{"formula": "GdLu₃O₆", "sg": "R3, rhombohedral", "xc": "DFT (PBE)", "theoretical band gap [eV]": 3.42}
{"formula": "Ba2MgInBi4", "sg": "Cm", "xc": "DFT (r2SCAN)", "average volume per atom [Å^3/atom]": 35.7}
{"formula": "Sc6Ni16Si7", "sg": "Fm-3m", "xc": "DFT (PBEsol)", "fully quasi-harmonic average linear thermal expansivity at 300 K using the PBEsol functional [ppm/K]": 11.1, "proportion of the expansion from γ > 0 modes offset by γ < 0 modes at 300 K in PBEsol [%]": 0.0}
{"formula": "SrZnSi₂O₆", "sg": "I4/m, tetragonal", "xc": "DFT (PBE)", "crystallographic density D_x [g/cm^3]": 3.83, "energy relative to competing phases [meV/atom]": 75, "cohesive energy (E_coh) [eV/atom]": 5.62}
{"formula": "MgMn₇O₈", "sg": "P4̄2m, tetragonal", "xc": "r²SCAN+U", "net magnetic moment μ [μ_B/atom]": 0.31}
{"formula": "hexagonal Laves phase ScFe₂", "sg": "P6₃/mmc, hexagonal", "xc": "DFT (r2SCAN)", "bulk modulus B_0 [GPa]": 113}
{"formula": "Ca₄Rh₉Pb₃B₂", "sg": "P6̄m2, hexagonal", "xc": "DFT (r2SCAN)", "average volume per atom [Å^3/atom]": 17.6}
{"formula": "RbBe₂CN₃", "sg": "Pmma, orthorhombic", "xc": "r²SCAN+rVV10", "enthalpy of formation [eV/atom]": -0.75}
{"formula": "MgBe₂F₆", "sg": "C2, monoclinic", "xc": "DFT (PBE)", "average volume per atom [Å^3/atom]": 14.3}
{"formula": "KTl₂Ag₃S₃", "sg": "R3̄c, rhombohedral", "case": "gap: HSE06, wavelength: 2000, thickness: 500", "xc": "r²SCAN+rVV10", "theoretical Kane energy E_P of the lowest direct interband transition [eV]": 0.00}
{"formula": "ThRe2C3", "sg": "Cmmm", "xc": "DFT (r2SCAN)", "net magnetic moment μ [μ_B/atom]": 0.00}
{"formula": "RbSr₂I₄Br", "sg": "I4/mcm, tetragonal", "xc": "r²SCAN+rVV10", "average volume per atom [Å^3/atom]": 38.1}
{"formula": "GdCmO3", "sg": "P3m1", "xc": "hybrid DFT (HSE06)", "theoretical direct band gap [eV]": 4.91}
{"formula": "K₃AuHg₂Pb₂", "sg": "C2/m, monoclinic", "xc": "hybrid DFT (HSE06)", "theoretical direct band gap [eV]": 0.17}
{"formula": "PtF₆", "sg": "R3̄, rhombohedral", "xc": "DFT (r2SCAN)", "average volume per atom [Å^3/atom]": 13.6}
{"formula": "KEuPSe₄", "sg": "P2₁/m, monoclinic", "xc": "r²SCAN+rVV10", "remark": "the magnetic order is undecided", "net magnetic moment μ [μ_B/atom]": 1.00}